Computed values

reaction MoHCp(CO)3* + H* → MoH(CO)3* + CpH* on Mo(110) by harmonic transition-state theory on RPBE//rev-vdW-DF2 (remark: only an estimate, as no saddle converged; further bonds break past the saddle) -> lg(k<sub>f</sub>/s⁻¹) at 200 °C, site-normalised, unit coverages -28.9, lg(k<sub>f</sub>/s⁻¹) at 300 °C, site-normalised, unit coverages -21.4, lg(k<sub>f</sub>/s⁻¹) at 400 °C, site-normalised, unit coverages -16.2, log10 of the reverse reaction rate per site in s⁻¹ at unit coverages and 300 °C -15.6
the reaction cyclo[CH(SiH2)CHCHCHCH]* → (Cp)* + SiH2* on Si-terminated NiSi2(111) by harmonic transition-state theory on optB88-vdW//rev-vdW-DF2 (remark: the same calculation in rev-vdW-DF2 missed its lab check on barriers) -> log₁₀ of the forward rate constant k<sub>f</sub> (s⁻¹) at 200 °C 1.6, log₁₀ of the forward rate constant k<sub>f</sub> (s⁻¹) at 300 °C 3.9, log₁₀ of the forward rate constant k<sub>f</sub> (s⁻¹) at 400 °C 5.5, log10 of the reverse reaction rate per site in s⁻¹ at unit coverages and 300 °C 5.5
detachment of CH<sub>3</sub>C(CH<sub>2</sub>)C(CH<sub>2</sub>)CH<sub>2</sub> from the Ru adatom of Ru(CH<sub>3</sub>C(CH<sub>2</sub>)C(CH<sub>2</sub>)CH<sub>2</sub>)* on Ru(10-15), with CH<sub>3</sub>C(CH<sub>2</sub>)C(CH<sub>2</sub>)CH<sub>2</sub> remaining on the surface by harmonic transition-state theory on rev-vdW-DF2 (remark: this method missed its lab check on barriers; the saddle has no imaginary mode on a rigid slab; the barrier may be far too high, as the path may not begin at the reactant's lowest pose) -> log₁₀ of the forward rate constant k<sub>f</sub> (s⁻¹) at 200 °C 5.5, log₁₀ of the forward rate constant k<sub>f</sub> (s⁻¹) at 300 °C 6.9, log₁₀ of the forward rate constant k<sub>f</sub> (s⁻¹) at 400 °C 7.9, log10 of the reverse reaction rate per site in s⁻¹ at unit coverages and 300 °C 8.2
the reaction RhCl(CO)* → RhCl* + CO* on Rh(211) by harmonic transition-state theory on optB88-vdW//rev-vdW-DF2 (remark: the same calculation in rev-vdW-DF2 missed its lab check on barriers) -> log₁₀ of the forward rate constant k<sub>f</sub> (s⁻¹) at 200 °C 10.7, log₁₀ of the forward rate constant k<sub>f</sub> (s⁻¹) at 300 °C 11.1, log₁₀ of the forward rate constant k<sub>f</sub> (s⁻¹) at 400 °C 11.4, log10 of the reverse reaction rate per site in s⁻¹ at unit coverages and 300 °C 9.5
the reaction HMe-amd* → Me-amd* + H* on Ir(111), HMe-amd: N,N'-dimethylacetamidine, Me-amd: N,N'-dimethylacetamidinate by harmonic transition-state theory on rev-vdW-DF2 (remark: this method missed its lab check on barriers) -> log₁₀ of the forward rate constant k<sub>f</sub> (s⁻¹) at 200 °C 8.9, log₁₀ of the forward rate constant k<sub>f</sub> (s⁻¹) at 300 °C 9.8, log₁₀ of the forward rate constant k<sub>f</sub> (s⁻¹) at 400 °C 10.5, log10 of the reverse reaction rate per site in s⁻¹ at unit coverages and 300 °C 5.9, log10 γ at 300 °C, γ = reaction probability per gas-surface collision 0.0
BH<sub>2</sub>OH* dissociation into BH<sub>2</sub>* and OH* on W(110) by harmonic transition-state theory on rev-vdW-DF2 (remark: this method missed its lab check on barriers) -> log₁₀ of the forward rate constant k<sub>f</sub> (s⁻¹) at 200 °C 6.5, log₁₀ of the forward rate constant k<sub>f</sub> (s⁻¹) at 300 °C 7.7, log₁₀ of the forward rate constant k<sub>f</sub> (s⁻¹) at 400 °C 8.6, log10 of the reverse reaction rate per site in s⁻¹ at unit coverages and 300 °C 4.8, log10 γ at 300 °C, γ = reaction probability per gas-surface collision 0.0
AlH<sub>2</sub>F* → AlHF* + H* on Al/Ni-terminated NiAl(110) by harmonic transition-state theory on optB88-vdW//rev-vdW-DF2 (remark: the same calculation in rev-vdW-DF2 missed its lab check on barriers) -> log₁₀ of the forward rate constant k<sub>f</sub> (s⁻¹) at 200 °C 12.4, log₁₀ of the forward rate constant k<sub>f</sub> (s⁻¹) at 300 °C 12.6, log₁₀ of the forward rate constant k<sub>f</sub> (s⁻¹) at 400 °C 12.7, log10 of the reverse reaction rate per site in s⁻¹ at unit coverages and 300 °C 11.8, log10 γ at 300 °C, γ = reaction probability per gas-surface collision 0.0
SiBr<sub>2</sub>N(CH<sub>3</sub>)<sub>2</sub>(a) → N(CH<sub>3</sub>)<sub>2</sub>(a) + SiBr<sub>2</sub>(a) at the Si-terminated Mo<sub>3</sub>Si(110) surface by harmonic transition-state theory on rev-vdW-DF2 (remark: this method missed its lab check on barriers) -> log₁₀ of the forward rate constant k<sub>f</sub> (s⁻¹) at 200 °C 7.5, log₁₀ of the forward rate constant k<sub>f</sub> (s⁻¹) at 300 °C 8.6, log₁₀ of the forward rate constant k<sub>f</sub> (s⁻¹) at 400 °C 9.3, log10 of the reverse reaction rate per site in s⁻¹ at unit coverages and 300 °C 10.3
CH<sub>2</sub>NCH* + O* → CH<sub>2</sub>NC* + OH* step on the (111) surface of Cu by harmonic transition-state theory on rev-vdW-DF2 (remark: this method missed its lab check on barriers) -> lg(k<sub>f</sub>/s⁻¹) at 200 °C, site-normalised, unit coverages 8.1, lg(k<sub>f</sub>/s⁻¹) at 300 °C, site-normalised, unit coverages 9.1, lg(k<sub>f</sub>/s⁻¹) at 400 °C, site-normalised, unit coverages 9.8, log10 of the reverse reaction rate per site in s⁻¹ at unit coverages and 300 °C 2.9
reaction NbCp(CO)2* → NbCp(CO)* + CO* on Si-terminated NbSi2(10-12) by harmonic transition-state theory on RPBE//rev-vdW-DF2 (remark: the surface itself rearranges) -> log₁₀ of the forward rate constant k<sub>f</sub> (s⁻¹) at 200 °C 7.4, log₁₀ of the forward rate constant k<sub>f</sub> (s⁻¹) at 300 °C 8.3, log₁₀ of the forward rate constant k<sub>f</sub> (s⁻¹) at 400 °C 9.0, log10 of the reverse reaction rate per site in s⁻¹ at unit coverages and 300 °C 3.4
the reaction HBr* → Br* + H* on Si-terminated ZrSi2(021) (axes c < a < b) by harmonic transition-state theory on optB88-vdW//rev-vdW-DF2 (remark: the same calculation in rev-vdW-DF2 missed its lab check on barriers; the saddle is mainly another motion than the bond's breaking) -> log₁₀ of the forward rate constant k<sub>f</sub> (s⁻¹) at 200 °C 12.2, log₁₀ of the forward rate constant k<sub>f</sub> (s⁻¹) at 300 °C 12.4, log₁₀ of the forward rate constant k<sub>f</sub> (s⁻¹) at 400 °C 12.5, log10 of the reverse reaction rate per site in s⁻¹ at unit coverages and 300 °C -4.5, log10 γ at 300 °C, γ = reaction probability per gas-surface collision -0.2
reaction Rh(acac)2* + H* → Rh(acac)* + Hacac* on Si-terminated MnP-type RhSi(011) (axes b < a < c), Hacac: acetylacetone (enol), acac: acetylacetonate by harmonic transition-state theory on RPBE//rev-vdW-DF2 -> lg(k<sub>f</sub>/s⁻¹) at 200 °C, site-normalised, unit coverages -1.9, lg(k<sub>f</sub>/s⁻¹) at 300 °C, site-normalised, unit coverages 0.7, lg(k<sub>f</sub>/s⁻¹) at 400 °C, site-normalised, unit coverages 2.5, log10 of the reverse reaction rate per site in s⁻¹ at unit coverages and 300 °C 2.6
surface reaction CH<sub>2</sub>NH_ads → CHNH_ads + H_ads on single-crystal Ni(111) by harmonic transition-state theory on r²SCAN+rVV10//rev-vdW-DF2 (remark: the same calculation in rev-vdW-DF2 missed its lab check on barriers) -> log₁₀ of the forward rate constant k<sub>f</sub> (s⁻¹) at 200 °C 10.9, log₁₀ of the forward rate constant k<sub>f</sub> (s⁻¹) at 300 °C 11.3, log₁₀ of the forward rate constant k<sub>f</sub> (s⁻¹) at 400 °C 11.6, log10 of the reverse reaction rate per site in s⁻¹ at unit coverages and 300 °C 7.8, log10 γ at 300 °C, γ = reaction probability per gas-surface collision 0.0
reaction cyclo[C(CHCH<sub>3</sub>)CHCHCHCH]* → cyclo[C(CHCH<sub>2</sub>)CHCHCHCH]* + H* on Al-terminated RuAl(100) by harmonic transition-state theory on r²SCAN+rVV10//rev-vdW-DF2 (remark: the same calculation in rev-vdW-DF2 missed its lab check on barriers) -> log₁₀ of the forward rate constant k<sub>f</sub> (s⁻¹) at 200 °C -0.9, log₁₀ of the forward rate constant k<sub>f</sub> (s⁻¹) at 300 °C 1.6, log₁₀ of the forward rate constant k<sub>f</sub> (s⁻¹) at 400 °C 3.4, log10 of the reverse reaction rate per site in s⁻¹ at unit coverages and 300 °C 7.5, log10 γ at 300 °C, γ = reaction probability per gas-surface collision 0.0
the reaction BN* → B* + N* on Si-terminated TaSi2(10-12) by harmonic transition-state theory on optB88-vdW//rev-vdW-DF2 (remark: the same calculation in rev-vdW-DF2 missed its lab check on barriers) -> log₁₀ of the forward rate constant k<sub>f</sub> (s⁻¹) at 200 °C 3.8, log₁₀ of the forward rate constant k<sub>f</sub> (s⁻¹) at 300 °C 5.4, log₁₀ of the forward rate constant k<sub>f</sub> (s⁻¹) at 400 °C 6.5
carbon-depositing step COH* → OH* + C* on mixed aluminum/cobalt-terminated CoAl(110) by harmonic transition-state theory on optB88-vdW//rev-vdW-DF2 (remark: the same calculation in rev-vdW-DF2 missed its lab check on barriers) -> log₁₀ of the forward rate constant k<sub>f</sub> (s⁻¹) at 200 °C 3.7, log₁₀ of the forward rate constant k<sub>f</sub> (s⁻¹) at 300 °C 5.3, log₁₀ of the forward rate constant k<sub>f</sub> (s⁻¹) at 400 °C 6.4, log10 of the reverse reaction rate per site in s⁻¹ at unit coverages and 300 °C 3.0
the reaction cyclo[CH(SiI3)CHCHCHCH]* → cyclo[CH(SiI2)CHCHCHCH]* + I* on Ni/Si-terminated NiSi(111) by harmonic transition-state theory on r²SCAN+rVV10//rev-vdW-DF2 (remark: the same calculation in rev-vdW-DF2 missed its lab check on barriers) -> log₁₀ of the forward rate constant k<sub>f</sub> (s⁻¹) at 200 °C 8.2, log₁₀ of the forward rate constant k<sub>f</sub> (s⁻¹) at 300 °C 9.0, log₁₀ of the forward rate constant k<sub>f</sub> (s⁻¹) at 400 °C 9.5, log10 of the reverse reaction rate per site in s⁻¹ at unit coverages and 300 °C -5.3, log10 γ at 300 °C, γ = reaction probability per gas-surface collision 0.0
cleavage of adsorbed CCHCHCHC into CHCHCHC* and C* at the γ-TiAl(110) surface terminated by Al atoms by harmonic transition-state theory on optB88-vdW//rev-vdW-DF2 (remark: the same calculation in rev-vdW-DF2 missed its lab check on barriers) -> log₁₀ of the forward rate constant k<sub>f</sub> (s⁻¹) at 200 °C -3.8, log₁₀ of the forward rate constant k<sub>f</sub> (s⁻¹) at 300 °C -1.0, log₁₀ of the forward rate constant k<sub>f</sub> (s⁻¹) at 400 °C 1.0, log10 of the reverse reaction rate per site in s⁻¹ at unit coverages and 300 °C 0.4
adsorbed-state dissociation Cu(CH<sub>3</sub>N(CH<sub>3</sub>)CH<sub>2</sub>C(CH<sub>3</sub>)O)* → Cu* + CH<sub>3</sub>N(CH<sub>3</sub>)CH<sub>2</sub>C(CH<sub>3</sub>)O* on θ-CuAl<sub>2</sub>(001) terminated by Al by harmonic transition-state theory on optB88-vdW//rev-vdW-DF2 (remark: the same calculation in rev-vdW-DF2 missed its lab check on barriers; the saddle has no imaginary mode on a rigid slab) -> log₁₀ of the forward rate constant k<sub>f</sub> (s⁻¹) at 200 °C 9.4, log₁₀ of the forward rate constant k<sub>f</sub> (s⁻¹) at 300 °C 10.0, log₁₀ of the forward rate constant k<sub>f</sub> (s⁻¹) at 400 °C 10.4
H loss from adsorbed MoO(NH<sub>3</sub>)Cl to give MoO(NH<sub>2</sub>)Cl* and H* on β-Mo<sub>2</sub>N(001) with Mo/N termination by harmonic transition-state theory on optB88-vdW//rev-vdW-DF2 (remark: the same calculation in rev-vdW-DF2 missed its lab check on barriers) -> log₁₀ of the forward rate constant k<sub>f</sub> (s⁻¹) at 200 °C 1.9, log₁₀ of the forward rate constant k<sub>f</sub> (s⁻¹) at 300 °C 3.7, log₁₀ of the forward rate constant k<sub>f</sub> (s⁻¹) at 400 °C 5.0, log10 of the reverse reaction rate per site in s⁻¹ at unit coverages and 300 °C -0.8
reaction Sc(Me-amd)* → Sc(CH3NC(CH3)NCH2)* + H* on Sc/Si-terminated ScSi(010) (axes c < a < b), Me-amd: N,N'-dimethylacetamidinate by harmonic transition-state theory on RPBE//rev-vdW-DF2 (remark: the program warned about an electronic state; the barrier may be too low, as DFT didn't follow the whole path) -> log₁₀ of the forward rate constant k<sub>f</sub> (s⁻¹) at 200 °C 2.6, log₁₀ of the forward rate constant k<sub>f</sub> (s⁻¹) at 300 °C 4.4, log₁₀ of the forward rate constant k<sub>f</sub> (s⁻¹) at 400 °C 5.6
surface decomposition of SiH<sub>3</sub>N(CH<sub>3</sub>)<sub>2</sub>* to SiH<sub>2</sub>N(CH<sub>3</sub>)<sub>2</sub>* + H* on the Si termination of CoSi<sub>2</sub>(111) by harmonic transition-state theory on r²SCAN+rVV10//rev-vdW-DF2 (remark: the same calculation in rev-vdW-DF2 missed its lab check on barriers; the saddle is mainly another motion than the bond's breaking) -> log₁₀ of the forward rate constant k<sub>f</sub> (s⁻¹) at 200 °C 9.5, log₁₀ of the forward rate constant k<sub>f</sub> (s⁻¹) at 300 °C 10.0, log₁₀ of the forward rate constant k<sub>f</sub> (s⁻¹) at 400 °C 10.4, log10 of the reverse reaction rate per site in s⁻¹ at unit coverages and 300 °C -1.9, log10 γ at 300 °C, γ = reaction probability per gas-surface collision 0.0
reaction CO* → C* + O* on Si-terminated tetragonal MoSi2(112) by harmonic transition-state theory on RPBE//rev-vdW-DF2 (remark: the surface itself rearranges) -> log₁₀ of the forward rate constant k<sub>f</sub> (s⁻¹) at 200 °C 1.6, log₁₀ of the forward rate constant k<sub>f</sub> (s⁻¹) at 300 °C 3.4, log₁₀ of the forward rate constant k<sub>f</sub> (s⁻¹) at 400 °C 4.6, log10 of the reverse reaction rate per site in s⁻¹ at unit coverages and 300 °C 1.9, log10 γ at 300 °C, γ = reaction probability per gas-surface collision -10.3
SiCl<sub>3</sub>I* dissociation to SiCl<sub>2</sub>I* + Cl* over Si-terminated TiSi(210) (lattice constants b < c < a) by harmonic transition-state theory on optB88-vdW//rev-vdW-DF2 (remark: the same calculation in rev-vdW-DF2 missed its lab check on barriers; DFT didn't follow the whole path) -> log₁₀ of the forward rate constant k<sub>f</sub> (s⁻¹) at 200 °C 9.8, log₁₀ of the forward rate constant k<sub>f</sub> (s⁻¹) at 300 °C 10.3, log₁₀ of the forward rate constant k<sub>f</sub> (s⁻¹) at 400 °C 10.6, log10 of the reverse reaction rate per site in s⁻¹ at unit coverages and 300 °C -5.7, log10 γ at 300 °C, γ = reaction probability per gas-surface collision 0.0
SiI<sub>2</sub>OC(CH<sub>3</sub>)(CHC(CH<sub>3</sub>)(O))(a) fragmentation to acac(a) + SiI<sub>2</sub>(a) on (011)-oriented PtSi with a terminating layer of Si (axes chosen so that b < a < c), acac: acetylacetonate by harmonic transition-state theory on optB88-vdW//rev-vdW-DF2 (remark: the same calculation in rev-vdW-DF2 missed its lab check on barriers; a much lower path may exist) -> log₁₀ of the forward rate constant k<sub>f</sub> (s⁻¹) at 200 °C -2.6, log₁₀ of the forward rate constant k<sub>f</sub> (s⁻¹) at 300 °C 0.3, log₁₀ of the forward rate constant k<sub>f</sub> (s⁻¹) at 400 °C 2.4, log10 of the reverse reaction rate per site in s⁻¹ at unit coverages and 300 °C 4.7
reaction AlCpCl2* → AlCl2* + (Cp)* on Al/Rh-terminated RhAl(110) by harmonic transition-state theory on RPBE//rev-vdW-DF2 -> log₁₀ of the forward rate constant k<sub>f</sub> (s⁻¹) at 200 °C 11.4, log₁₀ of the forward rate constant k<sub>f</sub> (s⁻¹) at 300 °C 11.7, log₁₀ of the forward rate constant k<sub>f</sub> (s⁻¹) at 400 °C 12.0, log10 of the reverse reaction rate per site in s⁻¹ at unit coverages and 300 °C 8.5, log10 γ at 300 °C, γ = reaction probability per gas-surface collision -0.1
PO_ads → O_ads + P_ads on Al<sub>3</sub>Sc(111), Al/Sc-terminated by harmonic transition-state theory on optB88-vdW//rev-vdW-DF2 (remark: the same calculation in rev-vdW-DF2 missed its lab check on barriers; the saddle has no imaginary mode on a rigid slab) -> log₁₀ of the forward rate constant k<sub>f</sub> (s⁻¹) at 200 °C 10.7, log₁₀ of the forward rate constant k<sub>f</sub> (s⁻¹) at 300 °C 11.1, log₁₀ of the forward rate constant k<sub>f</sub> (s⁻¹) at 400 °C 11.4, log10 of the reverse reaction rate per site in s⁻¹ at unit coverages and 300 °C -7.1
the reaction (CH3)3CNH* → (CH3)3CN* + H* on Si-terminated tetragonal WSi2(112) by harmonic transition-state theory on rev-vdW-DF2 (remark: this method missed its lab check on barriers) -> log₁₀ of the forward rate constant k<sub>f</sub> (s⁻¹) at 200 °C -1.8, log₁₀ of the forward rate constant k<sub>f</sub> (s⁻¹) at 300 °C 0.7, log₁₀ of the forward rate constant k<sub>f</sub> (s⁻¹) at 400 °C 2.4, log10 of the reverse reaction rate per site in s⁻¹ at unit coverages and 300 °C -0.4
reaction Ti(CH3CH(CH3)O)4* → Ti(CH3CH(CH3)O)3(CH3C(CH3)O)* + H* on Al-terminated Al3Ti(110) by harmonic transition-state theory on rev-vdW-DF2 (remark: this method missed its lab check on barriers) -> log₁₀ of the forward rate constant k<sub>f</sub> (s⁻¹) at 200 °C -2.7, log₁₀ of the forward rate constant k<sub>f</sub> (s⁻¹) at 300 °C 0.1, log₁₀ of the forward rate constant k<sub>f</sub> (s⁻¹) at 400 °C 2.1, log10 γ at 300 °C, γ = reaction probability per gas-surface collision 0.0
CH<sub>2</sub>NH<sub>2</sub>* dissociation into CH<sub>2</sub>* and NH<sub>2</sub>* on Co(0001) by harmonic transition-state theory on optB88-vdW//rev-vdW-DF2 (remark: the same calculation in rev-vdW-DF2 missed its lab check on barriers) -> log₁₀ of the forward rate constant k<sub>f</sub> (s⁻¹) at 200 °C 4.0, log₁₀ of the forward rate constant k<sub>f</sub> (s⁻¹) at 300 °C 5.7, log₁₀ of the forward rate constant k<sub>f</sub> (s⁻¹) at 400 °C 6.8, log10 of the reverse reaction rate per site in s⁻¹ at unit coverages and 300 °C 3.1
the reaction NH2NH* → NHNH* + H* on N/Ti-terminated TiN(100) by harmonic transition-state theory on optB88-vdW//rev-vdW-DF2 (remark: the same calculation in rev-vdW-DF2 missed its lab check on barriers) -> log₁₀ of the forward rate constant k<sub>f</sub> (s⁻¹) at 200 °C 1.9, log₁₀ of the forward rate constant k<sub>f</sub> (s⁻¹) at 300 °C 3.8, log₁₀ of the forward rate constant k<sub>f</sub> (s⁻¹) at 400 °C 5.1, log10 of the reverse reaction rate per site in s⁻¹ at unit coverages and 300 °C 6.3
conversion of RuCl4* + SiH3* to RuCl3* + SiH3Cl* on the Ru/Si-terminated (110) slab of RuSi in its CsCl-type phase by harmonic transition-state theory on r²SCAN+rVV10//rev-vdW-DF2 (remark: the same calculation in rev-vdW-DF2 missed its lab check on barriers; the saddle is only one stage's, and another may be higher; DFT didn't follow the whole path) -> lg(k<sub>f</sub>/s⁻¹) at 200 °C, site-normalised, unit coverages 7.7, lg(k<sub>f</sub>/s⁻¹) at 300 °C, site-normalised, unit coverages 8.6, lg(k<sub>f</sub>/s⁻¹) at 400 °C, site-normalised, unit coverages 9.3, log10 of the reverse reaction rate per site in s⁻¹ at unit coverages and 300 °C 5.2